DFT results

formula, symmetry, theory, result
HfIn2MnO6, R3, r2SCAN+U shifted to the HSE06 gap, "calculated absorption edge offset above E_g 0.41 eV; direct absorption onset at α = 10 μm⁻¹ 4.95 eV; direct absorption coefficient at 589 nm 0.00 per μm; ideal solar cell efficiency η (thickness L = 0.5 μm, direct absorption) 5.4 %"
Pt2Li3As, I41/amd, r2SCAN, Im ε_inter at ħω = 0.5 eV 44; Im ε_inter at ħω = 0.75 eV 29; Im ε_inter at ħω = 1 eV 32; Im ε_inter at ħω = 1.25 eV 22; Im ε_inter at ħω = 1.5 eV 31; Im ε_inter at ħω = 2 eV 22
Ba3Li4P4, Immm, r2SCAN, calculated smallest valence-to-conduction band separation at the same k-point 0.58 eV
Ag2Ca2F7, C2/m, r2SCAN, distance to the convex hull 149 meV atom⁻¹; cohesive energy E_c 4.20 eV per atom; ρ_calc 3.46 g/cm³
Tl3CeBi2Se6, C2/m, r2SCAN+rVV10, electron effective mass at 12° from [10−1] 0.15 m_e; electron effective mass along b 0.33 m_e; electron effective mass at 16° from [101] 0.43 m_e
Ga3Ta5, I4/mcm, r2SCAN, unscreened intraband plasma energy 2.74 eV; smallest principal value of unscreened ħω_p 2.03 eV; lowest plasmon energy 20.40 eV; solar energy absorption of an opaque layer 45 %; VLT (10 nm film) 23 %; energy width ΔE of the hyperbolic window 0.00 eV
Rb2MnBr3Cl, Ama2, r2SCAN+U+rVV10, d_NN(Mn–Cl) 2.37 angstrom; d_NN(Mn–Br) 2.52 angstrom; d_NN(Rb–Br) 3.28 angstrom
Sc6Ge2PSe3, C2/m, r2SCAN, K_0 85 GPa
Ga2Au4TiSc, P4/mmm, r2SCAN, Im ε_inter at ħω = 0.5 eV 34; Im ε_inter at ħω = 0.75 eV 33; Im ε_inter at ħω = 1 eV 47; Im ε_inter at ħω = 1.25 eV 44; Im ε_inter at ħω = 1.5 eV 34; Im ε_inter at ħω = 2 eV 18
MoV12Si3, Pmmm, r2SCAN, ω_p 2.02 eV; rms band velocity at the Fermi level 1.53 ×10⁵ m/s; ρ_0λ product 19.9 ×10⁻¹⁶ Ω m²; plasma frequency along the direction where it is lowest 1.97 eV; largest principal plasma frequency 2.08 eV; ρ_0λ along the best axis 18.7 ×10⁻¹⁶ Ω m²
Sr(OH)Cl·4H2O, P-1, HSE06, calculated energy gap 6.35 eV
Zr4MgS8, C2/m, r2SCAN, resistivity–mean free path product along the worst axis 359 ×10⁻¹⁶ Ω m²
ScMnNaF6, P42nm, r2SCAN+U, mean combined spin moment of each Mn atom and the polarization it induces 5 Bohr magnetons
MgSrAsH, P4/nmm, r2SCAN, electric field gradient V_zz at H -0.06 ×10²¹ V/m²; (V_xx − V_yy)/V_zz at the H site 0.00; magnitude of the H quadrupole coupling constant 0.0041 MHz; highest NQR transition frequency for H 0.0031 MHz
YZrRhIr, P4mm, r2SCAN, occupation n_5d per Ir atom 8.1; E_F-referenced center of mass of the occupied Ir 5d partial DOS -3.20 eV
Rh4IrIn5, P4/mmm, r2SCAN, K_0 177 GPa